First-principles data

Formula, Space group, System, Theory, Remark, Result
bare Co(0001) surface, -, "surface Co atom (bonded to 9 Co, and to C of the adsorbate; 0.1 Å above the adsorbate-free surface's top heavy atom; one of 2 alike) beside the adsorbed product of the step Co(C5H5)(CO)* → Co(C5H5)* + CO* (earlier: CoCp(CO)2 dissociates at its bond to CO), coverage = 1.19/nm2", r2SCAN+rVV10, the product may have lower forms, length of the shortest cobalt–cobalt bond 2.47 Å; length of the longest cobalt–cobalt bond 2.49 Å; cobalt–carbon bond distance to the adsorbate 1.73 Å
reaction Zr(CH3)2Cp2* + H* → Zr(CH3)2(Cp)* + CpH* on Si-terminated ZrSi2(021) (axes c < a < b), -, -, harmonic transition-state theory on r2SCAN+rVV10//rev-vdW-DF2, "the same calculation in rev-vdW-DF2 missed its lab check on barriers; the saddle is only one stage's, and another may be higher; a much lower path may exist; DFT didn't follow the whole path", "common logarithm of the rate constant of the forward reaction in s⁻¹ per site, at 200 °C and unit coverages -14.2; common logarithm of the rate constant of the forward reaction in s⁻¹ per site, at 300 °C and unit coverages -9.4; common logarithm of the rate constant of the forward reaction in s⁻¹ per site, at 400 °C and unit coverages -6.0; 300 °C reverse rate constant per site at unit coverages, log10(k/s⁻¹) -11.5"
CCNH(ads) on Pt(111), -, -, rev-vdW-DF2, -, net adsorbate charge (Bader partitioning of the electron density) -0.16 e; ΔΦ upon adsorption (1 adsorbate per 1.29 nm²) -0.18 eV; upper end of the adsorbate's harmonic vibrational spectrum 3415 cm^-1
H_i in a-In-Ga-Mg-O (In:Ga:Mg = 1:1:1), -, 154-atom model no. 4, HSE06 + transition-state theory with r2SCAN prefactors, "a learned potential made the glass; the activation energy is too high, to judge by measurements on In-Ga-Zn oxides", "common logarithm of the defect's diffusion coefficient in cm² s⁻¹, charge state +1, 100 °C -19.9; common logarithm of the defect's diffusion coefficient in cm² s⁻¹, charge state +1, 200 °C -15.8; common logarithm of the defect's diffusion coefficient in cm² s⁻¹, charge state +1, 300 °C -13.1; common logarithm of the defect's diffusion coefficient in cm² s⁻¹, charge state +1, 400 °C -11.3"
"SiMe3(NMe2) adsorbed on AlN(10-10), with one F on each top Al and one H on each top N", -, "undissociated, 1.08 molecules/nm²", RPBE-D3//r2SCAN+rVV10, not checked against measurements, "energy of adsorption, negative when adsorption is favorable -0.61 eV"
amorphous In-Ga-Zn oxide (In:Ga:Zn = 3:2:1), -, "O atom (neighbours Ga at 1.82 Å (which has 4 O), In at 2.11 Å (5 O), In at 2.12 Å (6 O); 2.75 Å from the defect) at an O vacancy (charge +2; the missing O was bonded to 1 In and 2 Ga; nearest metals In at 2.2 Å, Ga at 2.4 Å, Ga at 3.2 Å, In at 3.7 Å and Ga at 3.8 Å)", r2SCAN with a full core hole, such values missed their lab check; a learned potential made the glass, O K-edge XAS onset shift vs. the same atom in the defect-free structure 0.22 eV; shift of the intensity-weighted mean energy of the O K-edge absorption vs. the same atom with the defect absent -0.12 eV
defect-free freestanding 1H-WS2 monolayer with one H atom on it, -, -, RPBE-D3(0) on r2SCAN+rVV10 geometries, barely checked against measurements, "binding energy at the most stable site (relative to the free atom, positive if bound) 0.46 eV; E_ads(½ H2) at the deepest site 1.83 eV"
cubic TiN, "Fm-3m, #225", "brittle cleavage on a (100) plane containing an interstitial oxygen layer, O coverage 2.79 nm⁻², i.e. 1 per 4 surface primitive cells, neutral supercell, 2.12 Å interplanar spacing at the cut, both fracture faces terminated by Ti and N", r2SCAN+rVV10 on r2SCAN geometries, not checked against measurements, "rigid ΔW_sep per O atom (doped minus pure crystal) -2.31 eV; σ_max of the rigid traction–separation curve (estimated at the r²SCAN peak position) 20.1 GPa; relative change in maximum cleavage stress with respect to the pristine crystal, estimated at the separation where the r²SCAN traction peaks -40.7 %"